Compound	Symmetry	System	Theory	Remark	Result
CaGa4	C2/m	-	r2SCAN meta-GGA	-	E_form -0.4 eV/atom
Ge3I4Br2	Fdd2	-	r²SCAN+rVV10	-	shear modulus 8 GPa; Young's modulus (Y) 20 GPa
zinc tantalate	R3	-	r2SCAN meta-GGA	-	density ρ 7.97 g/cc; E_hull (compound itself excluded from the hull) 45 meV/atom
Hf3Ni2Ge3	Cmcm	(010) surface	RPBE	on (010), nearest to Hf	dissociative adsorption barrier of gas-phase N2 (RPBE) 0.33 eV; DFT-RPBE energy of side-by-side N2 dissociation products -1.10 eV
(10-10) Li9Ir8Al19 surface	P-31m	-	r2SCAN meta-GGA	-	surface energy σ 1.4 J/m^2
bastnäsite-(La) (lanthanum carbonate fluoride)	-	-	r2SCAN meta-GGA	without LO-TO splitting	highest phonon wavenumber at q = 0 (without LO–TO splitting) 1568 cm⁻¹
(110) G-phase V6Ni16Si7 surface	-	-	r2SCAN meta-GGA	-	surface energy σ 2.2 J/m^2
NaLiBi2Se4	P2/m	-	G0W0 from r²SCAN (with r²SCAN's spin-orbit coupling added)	-	theoretical G0W0+SOC direct band gap 1.25 eV; theoretical offset of the smallest direct gap above the band gap in G0W0 with SOC 0.02 eV
(211) pyrochlore LHO surface	Fd-3m	atoms: as cut, against: GaAs	r2SCAN meta-GGA	-	ionization potential (semilocal DFT) 5.55 eV; electron affinity (semilocal DFT) 0.79 eV; ΔE_c relative to GaAs without a hybrid functional 3.36 eV; hole injection barrier from GaAs without a hybrid functional 0.44 eV; semilocal min(CBO, VBO) vs. GaAs 0.44 eV
Ni3InAs	Pbcm	(100) surface	the study of adsorption in BEEF-vdW (on RPBE's structures)	-	BEEF-vdW ensemble spread of the H* binding energy 0.08 eV; Bayesian error estimate for the CO adsorption energy (BEEF-vdW) 0.31 eV; BEEF-vdW error estimate for the adsorption energy of H relative to that of CO 0.29 eV
U2Mo2C3	C2/m	-	r2SCAN meta-GGA	-	mean atomic volume 14 Å³ per atom
chalcopyrite silver aluminum ditelluride	-	-	an optimally tuned hybrid (PBE-based, with a spin-orbit correction)	-	theoretical difference between the minimum direct gap and the fundamental gap with the optimally tuned hybrid functional 0.00 eV
Zr4PdCuGe4P2S2	P-4m2	-	r2SCAN meta-GGA	-	density ρ 6.63 g/cc; E_hull (compound itself excluded from the hull) 128 meV/atom; E_coh 5.15 eV/atom; Fermi-level density of states 0.35 per eV per atom
SrRuSn2	Cmcm	-	r2SCAN meta-GGA	-	K_0 64 GPa
MgIrSi	Pnma	neutral Mg vacancy, Mg-rich	r2SCAN meta-GGA	-	E_f 1.9 eV
SbI3Br2Cl6	P-1	-	r2SCAN meta-GGA	-	optical dielectric constant calculated with r2SCAN 4.16